{"formula": "GaBi intermetallic", "sg": "#10", "xc": "MACE-MPA-0 (machine-learned potential)", "volume [Å³/atom]": 26.2}
{"formula": "InAl5P2As4", "sg": "#156", "case": "at 2 GPa", "xc": "DFT (LDA)", "hole mass (harmonic mean over directions) [m_e]": 0.274}